DFT results

The Cu-Na pair (Cu_Zn–Na_Zn) in ZnO (charge 0, spin 1, about Cs symmetry, nucleus: Na with 4 O at 2.17 to 2.25 Å, part of the defect, 3.17 Å from the atom with the most spin) was studied in PBEsol on HSE06 geometries (remark: the isotropic part lacks core polarization), where its isotropic ²³Na hyperfine coupling a equals -0.56 MHz and its axial ²³Na hyperfine coupling b (A∥ = a + 2b) equals 0.70 MHz.
Within DD-PBE0 on HSE06 geometries, Ge on Si's site next to interstitial Na in alpha-quartz SiO2 (space group P3221) (charge 0, spin 1/2, about C1 symmetry, nucleus: Na with 6 O at 2.19 to 2.41 Å, part of the defect, 2.76 Å from the atom with the most spin) (remark: this charge is never the stable one; the isotropic part lacks core polarization) is found to have an isotropic ²³Na hyperfine coupling a of 1.29 MHz and an axial ²³Na hyperfine coupling b (A∥ = a + 2b) of 0.43 MHz.